Simulation summary

NbS2 (niobium disulfide) in P63/mmc, No. 194, -3% strain along the [11-20] axis, no transverse cell relaxation by HSE06+D3(BJ) -> density of states within about 0.4 eV of the Fermi energy 0.440 states/eV per atom, ΔE vs. the undeformed cell 10.89 meV/atom, uniaxial stress (tension positive) -6.880 GPa
Ba2SnZn in Imm2, No. 44 by DFT-LDA -> mean atomic volume 30.5 Å^3/atom
cubic lanthanum cobaltite by r2SCAN meta-GGA -> density of states within about 0.2 eV of the Fermi energy 0.829 states/eV per atom, spin polarisation near the Fermi level -80.90 %
Ba2Bi2Cd in Cmc21, No. 36 by PET-OMat-S (machine-learned potential) -> mean atomic volume 41.3 Å^3/atom
CNb3Pb in Cmcm, No. 63 by PET-OMat-S (machine-learned potential) -> bulk modulus K 141 GPa
BGaN2 in P-6m2, No. 187, P = 1 GPa by HSE06+D3 -> (V − V_0)/V_0 -4.785 %
GaN5Sc2Y2 in R-3m, No. 166 by r2SCAN meta-GGA -> theoretical direct band gap 1.496 eV
AlB2-type titanium diboride, applied [1-100]–[11-20] shear of +1.12% by HLE17 -> density of states within about 0.2 eV of the Fermi energy 0.152 states/eV per atom, Fermi-surface average of v_F 3.947 10⁵ m/s
AlCoRuZr in F-43m, No. 216 by r2SCAN-L -> enthalpy of formation -0.62 eV per atom
Ag4Mg5Ga in P4/mmm by r2SCAN meta-GGA (remark: doubtful: it relaxed to a cell whose proportions differ from the given one's by over 8%) -> density of states within about 0.2 eV of the Fermi energy 0.262 states/eV per atom
Co3HgZn2Zr3 in Amm2, No. 38, (001) biaxial strain, ε = -3% by HISS -> theoretical electronic band gap 0.00 eV
PtCu6In in P-6m2 by AM05 -> density of states within about 0.2 eV of the Fermi energy 0.348 states/eV per atom
ordered Ba0.75Sr0.25CuO2 in Cm, No. 8, (010) biaxial strain, ε = +3% by MACE-MPA-0 (machine-learned potential) -> ΔE vs. the undeformed cell 13.88 meV/atom, mean in-plane stress σ_∥ (positive = tensile) 4.232 GPa
HgPb4S5 in R-3m, No. 166 by DFT (PBEsol) (remark: doubtful) -> average electron effective mass 0.17 m_0
Cr2MnSe6Ti in R3, No. 146 by r2SCAN meta-GGA -> enthalpy of formation -0.92 eV per atom
Cu3AsS4 in P-43m, +2% biaxial strain in the (111) plane by SCAN -> density of states within about 0.2 eV of the Fermi energy 0.339 states/eV per atom
Al4Mg3Pt2 in C2/m, No. 12 by BEEF-vdW -> enthalpy of formation -0.54 eV per atom
N5TiV2Zr2 in R3m, No. 160, -1.5% axial strain in the [0001] direction by r2SCAN meta-GGA -> cell parameter a 3.108 Å, c 36.42 Å, density 6.576 g/cc, mean NN distance 2.141 Å, shortest V nearest-neighbour distance 2.109 Å, largest V–ligand distance in the first coordination shell 2.138 Å
BiO6Sr2Ta in C2/m, No. 12 by DFT (PBEsol) -> mean atomic volume 14.7 Å^3/atom
HfS2Se2V in C2/m, No. 12 by rev-vdW-DF2 -> enthalpy of formation -1.15 eV per atom
CaGeZn in P63/mmc, No. 194 by DFT-LDA -> enthalpy of formation -0.58 eV per atom
CoNiPtSi3 in Pmm2, No. 25, (100) biaxial strain, ε = +0.5% by r2SCAN meta-GGA -> mean atomic volume 13.5 Å^3/atom
pyrite-type GeN2, -2% axial strain in the [111] direction by DFT-LDA (remark: doubtful) -> average electron effective mass 0.49 m_0
CrFeGeRh in F-43m, No. 216 by DFT (PBEsol) -> density 9.507 g/cc, mean NN distance 2.524 Å, cell parameter a 5.828 Å, mean bond length between the Cr site and its 8 nearest neighbours 2.524 Å
ordered NaBa0.5Sr0.5BO3 in Cm, No. 8, (100) biaxial strain, ε = +1% by DFT (PBEsol) -> average electron effective mass 0.51 m_0
C10H10Br2N2 in P-1, No. 2, P = 2 GPa by r2SCAN+D3(BJ) -> average electron effective mass 1.73 m_0
C4H14F2CoN2O6 in P21/c, No. 14 by HSE06 hybrid DFT -> theoretical electronic band gap 5.19 eV
Cs2F4O2Te in I4/mmm, No. 139 by HSE06 hybrid DFT (remark: doubtful: two programs disagree under PBEsol) -> mean atomic volume 22.4 Å^3/atom
AuMgZr in P4/nmm, No. 129 by PET-OMat-S (machine-learned potential) -> bulk modulus K 65 GPa
NaHg in Pm-3m by DFT-LDA -> density of states within about 0.2 eV of the Fermi energy 0.412 states/eV per atom, Fermi-surface average of v_F 10.68 10⁵ m/s
HgZn3Se4 in I-42m by DFT (PBEsol) -> theoretical electronic band gap 0.55 eV
Ta5In2C3 in R-3m by DFT (PBEsol) -> theoretical electronic band gap 0.00 eV